Within HSE06-D3(BJ), the band of the Si-O stretch of OH bonded to Hf and Si (one mode per cell) at the reacting site before the step O-HfCl3* + H2O2 → O-HfCl2(OOH)* + HCl (earlier: HfCl4 binds at O-H and loses Cl as HCl) on alpha-cristobalite SiO2 (101) surface carrying 4.9 × 10¹⁴ single silanols/cm² (1.6 nm² surface cell) is found to have a mean bond length ⟨r⟩ of the stretching bonds of 1.672 Å.